Computed values

Ga2AlPSb2 (P3m1) (+2% biaxial strain in the (10-10) plane, other dimensions held) was studied in HISS, where its energy relative to the unstrained cell equals 10.36 meV/atom and its mean in-plane stress, positive in tension equals 3.081 GPa. InGa3Te3Se (P3m1) (-0.75% biaxial strain in the (0001) plane) was studied in PET-OMat-S+D3(BJ) (machine-learned potential), where its energy relative to the unstrained cell equals 0.878 meV/atom and its mean in-plane stress, positive in tension equals -0.642 GPa. Within EDIP (force field), 27R-SiC (+1.6% biaxial strain in the (0001) plane, other dimensions held) is found to have an energy relative to the unstrained cell of 9.286 meV/atom and a mean in-plane stress, positive in tension of 8.789 GPa. infinite-layer LaNiO2 (-0.8% biaxial strain in the (001) plane) was studied in HSEsol (remark: doubtful), where its energy relative to the unstrained cell equals 1.631 meV/atom and its mean in-plane stress, positive in tension equals -2.841 GPa.